| Compound | Case | Functional | Remark | Result |
|---|---|---|---|---|
| cluster of 6 Pt atoms on pristine, unpassivated wurtzite ZnO(10-10) | lowest-energy isomer identified, without surface reaction | r2SCAN+rVV10 | this method missed its lab check; the intact adatom is only metastable; rests on an intact structure that is metastable against reacting with the surface | cluster binding energy per atom vs. separated adatoms on the surface (positive = bound) 1.50 eV; reaction energy for cluster(N) → cluster(N−1) + isolated adatom, all adsorbed 2.12 eV |
| Nb_4 cluster on the hydroxylated (-111) surface of monoclinic HfO2 with 2.3 nm⁻² terminal OH and 2.3 nm⁻² bridging OH | lowest-energy isomer identified, without surface reaction | rev-vdW-DF2 | the same calculation in r2SCAN+rVV10 missed its lab check; rests on an intact structure that is metastable against reacting with the surface | cluster binding energy per atom vs. separated adatoms on the surface (positive = bound) 2.02 eV; E_f/atom, referenced to the bulk metal 2.34 eV; E_frag (2 + 2 atoms, fragments adsorbed) 2.73 eV |